HSE06 gives the Zr-Ge pair (Zr_Al–Ge_Al) in aluminium nitride (AlN) (charge +1, spin 1/2, about Cs symmetry, nucleus: Al with 4 N at 1.87 to 1.93 Å, 3.0 Å from the atom with the most spin) (remark: this charge is never the stable one; the isotropic part lacks core polarization) a ²⁷Al Fermi contact coupling A_iso of 20.9 MHz and an axial part b of the aluminum-27 hyperfine interaction (A∥ = A_iso + 2b) of 0.38 MHz.
PBE0-D3(BJ)/SMD//B3LYP-D4 predicts that the aqueous cleavage of the Si-Cl bond of SiH3-Cl by HF (3 further explicit waters, etchant at 1 mol/L, associative path) (remark: this method missed its lab check; the change with temperature is unreliable) has a common logarithm of the transition-state theory (TST) rate per bond per second in 1 molar etchant at 80 °C of 7.7.
r²SCAN+rVV10 gives the reaction Ga(C2H5)3(g) → Ga(C2H5)2* + C2H5* (dissociative adsorption) at the two atoms of one dimer (bare As and bare As) on pristine AlAs(001) c(4×4)β (for the centre dimer of a block in a cell of 1.28 nm²) a transition-state interatomic distance of the Ga–As bond made in the reaction of 2.50 Å, a transition-state interatomic distance of the C–As bond made in the reaction of 2.32 Å, a d(Ga–C) at the TS (bond cleaved) of 2.43 Å and a ν_i(TS), lower bound of 201 cm-1.
HSE06 on r²SCAN geometries gives an In atom (bonded to 5 O; 2.98 Å from the defect) at interstitial H (charge -1; as a hydroxyl; nearest metals In at 2.6 Å, In at 2.7 Å, In at 2.8 Å, In at 2.8 Å and In at 2.9 Å) in a-In2O3 (remark: such values missed their lab check, which had only other elements; a learned potential made the glass; metals trap two of the electrons, and in HSE06 such forms are almost never as stable as charge +1; includes a lasting rearrangement of the glass) a ¹¹⁵In quadrupolar coupling constant C_Q of -156 MHz.
transition-state theory on PBEsol gives an isolated Cu atom adsorbed on Ta(110) covered by two pseudomorphic Ti overlayers (remark: not checked against measurements; the added element's arrangement is assumed) a rate constant k_hop(25 °C) per path, easiest direction of 1.3e+08 s⁻¹ and a rate constant k_hop(100 °C) per path, easiest direction of 8.6e+08 s⁻¹.
PBEsol predicts that the band of the Al-C stretch of CH3 bonded to Al (one mode per cell) at the reacting site after the step SiMe3* → SiMe2* + Me* (earlier: SiMe3(NMe2) dissociates at its bond to NMe2) on uncovered (111) face of aluminum (1.1 nm² supercell) (remark: not checked against measurements; the product may have lower forms) has an infrared intensity I_⊥ (per cell, field perpendicular to the surface plane) of 4.6 km/mol.
HSE06-D3(BJ)//r²SCAN+rVV10 predicts that the reaction O-H* + O-Ta(NMe2)4* → (O)2Ta(NMe2)3* + HNMe2 (later ligand exchange; following O-H* + Ta(NMe2)5 → O-Ta(NMe2)4* + HNMe2; the grafted Ta is bonded to one O of the surface) on OH/H-terminated Si(100)-(2×1) (one of each per dimer, all OH on the same side of the dimer row) (1.18 nm² surface cell) (remark: r2SCAN+rVV10 missed its lab check on barriers; may be largely strain) has an activation energy E_a of 0.43 eV, a reverse barrier from the adsorbed products of 0.85 eV and an overall activation energy (maximum energy increase from any state to any later state, including desorption) of 0.43 eV.
r2SCAN gives an O atom (bonded to 3 Ga; 3.61 Å from the defect) at interstitial H (charge -1; as a hydroxyl; nearest metals Ga at 2.4 Å, Ga at 2.5 Å, Ga at 2.8 Å, Ga at 3.0 Å and Ga at 3.2 Å) in non-crystalline Ga-Zn oxide of metal composition Ga:Zn = 5:1 (remark: not checked against measurements; a learned potential made the glass; metals trap two of the electrons; includes a lasting rearrangement of the glass; without the cell's charged background, about 0.2 eV higher per unit of positive charge; with the core hole its sign may differ) an initial-state O 1s core-level binding energy shift relative to the O average in the defect-free film of -0.21 eV and an initial-state O 1s core-level shift (CLS) from the same atom's binding energy in the pristine structure of -0.07 eV.
HSE06 predicts that the vacancy-P pair (Va_Ge–P_Ge) in germanium (Ge) (at the measured lattice, charge -2, spin 1/2, about Cs symmetry, nucleus: Ge with 3 Ge at 2.48 to 2.53 Å, with the most spin, mean of 2 alike) (remark: probably depends on the cell's size; sensitive to the k-mesh; the isotropic part lacks core polarization) has a ⁷³Ge Fermi contact hyperfine interaction of -185 MHz and a ⁷³Ge anisotropic hf coupling A_aniso (A∥ = A_iso + 2A_aniso) of -6.51 MHz.
RPBE//rev-vdW-DF2 gives cyclo[C(CHCH3)CH(O)CHCHCH]* → cyclo[C(CHCH2)CH(O)CHCHCH]* + H* on Rh(100) an energy barrier for the surface reaction from the adsorbed initial state of 0.61 eV.
r²SCAN+rVV10 predicts that the band of the rock of CH3 bonded to Si (the higher in wavenumber of 2 such; 2 modes per cell) at the reacting site after the step SiMe2(NMe2)2 → SiMe2(NMe2)* + NMe2* on Al2O3(0001) (α phase, bare surface) (1.4 nm² supercell) (remark: other bonds also changed, which the equation doesn't show; the product may have lower forms) has a contribution of the assigned motion to the band of 76 %.
LAK on r²SCAN geometries gives a Zn atom (bonded to 4 O; 2.42 Å from the defect) at an O vacancy (charge +2; the missing O was bonded to 1 Ga and 3 Zn; nearest metals Zn at 2.2 Å, Zn at 2.4 Å, Zn at 2.8 Å, Ga at 2.9 Å and Ga at 3.1 Å) in non-crystalline Ga-Zn oxide of metal composition Ga:Zn = 1:5 (remark: such values missed their lab check; a learned potential made the glass; includes a lasting rearrangement of the glass) a C_Q(⁶⁷Zn) of 23.8 MHz.
HSE06 on r²SCAN geometries gives an In atom (bonded to 6 O at 2.05 to 2.48 Å) in non-crystalline In-Zn oxide of metal composition In:Zn = 2:1 (defect-free quenched configuration #3) (remark: such values missed their lab check, which had only other elements; a learned potential made the glass) a ¹¹⁵In quadrupolar coupling constant C_Q of -296 MHz.
LAK on r²SCAN geometries predicts that a Zn atom (bonded to 4 O; 3.57 Å from the defect) at interstitial H (charge -1; as a hydroxyl; nearest metals Zn at 2.2 Å, Zn at 2.3 Å, Ga at 2.4 Å, Ga at 2.5 Å and Zn at 2.6 Å) in non-crystalline Ga-Zn oxide of metal composition Ga:Zn = 1:1 (remark: such values missed their lab check; a learned potential made the glass; metals trap two of the electrons; includes a lasting rearrangement of the glass) has a C_Q(⁶⁷Zn) of 41.6 MHz.
harmonic transition-state theory on RPBE//rev-vdW-DF2 predicts that the surface reaction SiH2I2* → SiH2I* + I* on silicon-terminated CoSi2(111) precovered with 3.6 CO/nm² (1.12 nm² surface supercell) (remark: the reactant is unbound in this method, so this means little) has a decadic logarithm of the forward rate coefficient in s⁻¹ at 200 °C of 6.9, a decadic logarithm of the forward rate coefficient in s⁻¹ at 300 °C of 7.8 and a decadic logarithm of the forward rate coefficient in s⁻¹ at 400 °C of 8.5.
r²SCAN+rVV10//rev-vdW-DF2 predicts that SiH3Cl* → SiH2Cl* + H* on Co/Si-terminated CoSi(100) with 3.2 Me-amd per nm² (1.56 nm² cell, Me-amd: N,N'-dimethylacetamidinate) (remark: the same calculation in rev-vdW-DF2 missed its lab check on clean surfaces' barriers; the surface itself rearranges; the layer rearranges into a higher form than its reference, and a lower one may exist; it may split as it lands; the layer has a lower arrangement that the search missed; the slab's lower magnetic state isn't used) has an energy barrier for the surface reaction from the adsorbed initial state of 0.20 eV.
r²SCAN on PBEsol geometries gives randomly distributed Sb_Cu substitutional defects in cubic copper (Cu) (space group Fm-3m, #225) (concentration of 12.0 per 100 host sites) (remark: the lattice partly rebuilt itself on relaxing; a cell changed shape, which a film might not allow) a Fermi-level DOS per atom of 0.28 states/(eV atom).
LAK on r²SCAN geometries predicts that an O atom (bonded to 3 In and 1 Ga; 2.93 Å from the defect) at interstitial H (charge -1; as a hydroxyl; nearest metals In at 2.4 Å, In at 2.6 Å, In at 2.8 Å, In at 2.8 Å and In at 3.5 Å) in non-crystalline In-Ga oxide of metal composition In:Ga = 3:1 (remark: such values missed their lab check; a learned potential made the glass; it may ionize in a larger cell; metals trap two of the electrons, and in HSE06 such forms are almost never as stable as charge +1; includes a lasting rearrangement of the glass; the sign means little, as η is near 1) has an oxygen-17 quadrupolar coupling C_Q of -2.91 MHz.
PBE0-D3(BJ)/SMD//B3LYP-D4 predicts that aqueous Ge-O scission with F⁻ as the etching species (Ge(OGeH3)2(OH)-OGeH3 cluster for GeO2) (with 3 extra explicit water molecules and 1 M etchant, via an associative route) (remark: this method missed its lab check) has a Δ‡G at 25 °C (greatest increase from the reactants or any preceding local minimum) of 77.4 kJ mol⁻¹ and a common logarithm of the transition-state theory (TST) rate per bond per second in 1 molar etchant at 25 °C of -0.8.
ωB97M-V//ωB97X-D3(BJ) predicts that the reactant complex (RC) of the protolysis W(NH2)Br4(g) + NH3(g) → W(NH2)2Br3(g) + HBr(g) (spin multiplicity 2) (remark: not checked against measurements; strong spin-orbit coupling is left out) has an enthalpy relative to the separated reactants at 298 K of -105.4 kJ mol⁻¹.
RPBE//rev-vdW-DF2 gives O2* dissociation to 2 O* on Ru(0001) + 3.1 Me-amd/nm² (1.59 nm² cell, Me-amd: N,N'-dimethylacetamidinate) (remark: any barrier to entering the layer is left out) a transition-state energy relative to the gas-phase reactant of -1.41 eV.
binary-encounter-Bethe (BEB) theory on G0W0 levels//ωB97X-D3(BJ) gives gaseous Ge(OH)(Me-amd) (name: (N,N'-dimethylacetamidinato)(hydroxo)germanium) (remark: not checked against measurements) an energy of the electron-impact ionisation cross-section maximum of 74 eV.
HSE06 on r²SCAN geometries predicts that an O atom (bonded to 1 In and 3 Zn at 1.96 to 2.25 Å) in amorphous In-Ga-Zn oxide (In:Ga:Zn = 5:1:6) (defect-free, quenched sample 5) (remark: such values missed their lab check; a learned potential made the glass) has an oxygen-17 quadrupolar coupling C_Q of -2.82 MHz.
LDA predicts that a perovskite (SrHfO3)_8 cell with 1 O missing and Na occupying 2 of the Sr positions (lowest-energy ordering sampled, stress-free Pm structure, pseudocubic axes labeled so that a ≤ b ≤ c) (remark: not checked against measurements; includes local shifts around the defects) has a mean polar off-centring of hafnium along the a axis of 0.024 Å, an average polar displacement of Hf along b of 0.011 Å, a mean polar displacement Δ_Hf along c of 0.000 Å and a polarization P from ionic displacements and formal charges of 6.1 μC cm⁻².
HISS gives an O vacancy with added H and OH near the interface of SiO2 on Si(001) (model 3) (in the silicon, 0.3 Å away from interface 1) (remark: one site in one model; shallow levels aren't counted; a lower structure may be missing) a stable charge state throughout the Si band gap of 0.00 e.
r²SCAN+rVV10 predicts that the reaction Si-Si + H2S → Si-SH + H-Si of one molecule with one Si-Si bond in amorphous Si40C44H60 (SiC:H, [H] = 42 at.%) (at one 2.4 Å bond picked for a low transition state, with the attacked Si bonded to 3 C and 1 Si, and the leaving Si to 3 C and 1 Si at angles of 96°, 101° and 118° to the bond, with the molecule beside it, before it reacts) (remark: the glass is a bond-switching model) has a net Bader charge of the silicon atom under attack of 2.11 e, a Bader charge of the leaving silicon of 2.01 e, a Bader charge of the sulfur from the molecule of 0.00 e and a Bader effective charge of the H atom that undergoes transfer of 0.00 e.
transition-state theory on RPBE predicts that a single Sb atom adsorbed at an A-type, square-microfaceted step of Co(0001) (remark: the same calculation in r2SCAN+rVV10 missed its lab check on barriers; the prefactor is assumed, and may be tenfold off) has a Γ_ex per path for step descent at 25 °C of 340000 s⁻¹, a Γ_ex per path for step descent at 100 °C of 7.1e+06 s⁻¹, a Γ_ex per path for step descent at 250 °C of 2.2e+08 s⁻¹ and a Γ_ex per path for step descent at 400 °C of 1.5e+09 s⁻¹.
PBE0-D3(BJ)/SMD//B3LYP-D4 predicts that splitting of Si(OH)F2–CH3 (a cluster mimicking low-k organosilica) at the Si–C bond by HF and H3O⁺ acting together in water (explicit solvation by 3 extra waters, 1 molar etchant in preassociated form, associative channel) (remark: this method missed its lab check) has a G(reactant complex) − G(separated reactants) at 25 °C of 22.9 kJ mol⁻¹, a free energy of TS1 (Si–F formation with H transfer) relative to the isolated reactants at 25 °C of 55.0 kJ mol⁻¹, a Gibbs free energy of the intermediate (adduct) relative to the separated reactants at 25 °C of 47.8 kJ mol⁻¹, a relative free energy of the second TS (reference: separated reactants), Si–O bond forming and Si–C bond breaking with transfer of H, 25 °C of 149.1 kJ mol⁻¹ and a Gibbs free energy change from the separated reactants to the product complex at 25 °C of -55.9 kJ mol⁻¹.
r²SCAN+rVV10 predicts that the reaction Si-H + HBr → Si-Br + H2 of one molecule with one Si-H bond in hydrogenated amorphous silicon, with 10% H (modelled as H12Si108) (at one 1.49 Å bond picked for a low transition state, with the attacked Si bonded to H at 1.49, Si at 2.32, Si at 2.32 and Si at 2.35 Å, and the leaving H to 1 Si, with the molecule beside it, before it reacts) (remark: a learned potential made the glass) has a net Bader charge of the silicon atom under attack of 0.62 e, a Bader charge of the leaving hydrogen of -0.64 e, a Bader charge of the bromine from the molecule of -0.27 e and a Bader effective charge of the H atom that undergoes transfer of 0.19 e.
PBE0-D3(BJ)/SMD//B3LYP-D4 gives the aqueous oxidation of the Cd-Se bond of Cd(OH)(H2O)2-SeH (a cluster model of CdSe) by H2O2 (3 further explicit waters, etchant at 1 mol/L, multistep oxidation) (remark: this method missed its lab check; the change with temperature is unreliable; the metal has fewer neighbors than in many solids, so may react far more easily than its film; the metal may hold too few waters; ωB97M-V's barriers on metals are below measured ones) a common logarithm of the transition-state theory (TST) rate per bond per second in 1 molar etchant at 80 °C of -2.7.
r2SCAN gives substitutional Bi on the W site (Bi_W) in hexagonal tungsten monocarbide (WC) (space group P-6m2, #187) (remark: not checked against measurements) a Bi impurity formation energy, referenced to bulk Bi and bulk W of 8.47 eV.
r2SCAN predicts that the O-Hf pair (O_N–Hf_Si) in β-trisilicon tetranitride (q = -3, 3-fold coordinated N site, host N–Si bond lengths 1.73–1.74 Å) (remark: such values missed their lab check) has an initial-state N 1s core-level shift (CLS) in binding energy vs. pristine bulk, mean over 2 atoms 2.5 Å from the defect centre of -2.30 eV, an initial-state N 1s core-level shift (CLS) in binding energy vs. pristine bulk, mean over 2 atoms 2.8 Å from the defect centre of -1.80 eV, an initial-state N 1s core-level binding energy shift relative to the pristine crystal for an atom 3.0 Å from the defect center of -2.13 eV, an initial-state N 1s core-level binding energy shift relative to the pristine crystal for an atom 3.2 Å from the defect center of -1.01 eV, an initial-state N 1s core-level shift (CLS) in binding energy vs. pristine bulk, mean over 2 atoms 3.3 Å from the defect centre of -1.86 eV and an initial-state N 1s core-level binding-energy shift relative to the perfect crystal (single atom 3.7 Å from the defect center, lower value of the 2 inequivalent sites at that distance) of -1.46 eV.